crystal; case; theory; remark; activation energy E_a referenced to the adsorbed state [eV]; ΔE_TS (vs. separated reactants) [eV]
amorphous SiO₂ with 4.1 OH/nm²; "reaction tBuCOOH → O2CtBu* + H* (by O-H scission, opening one of the surface's Si-O bonds; tBuCOOH = pivalic acid), surface cell area 1.45 nm²"; optB88-vdW//r²SCAN+rVV10; "r2SCAN+rVV10 missed its lab check on barriers; one patch of a glass that a learned potential made; the slab has a lower form"; 1.46; -0.02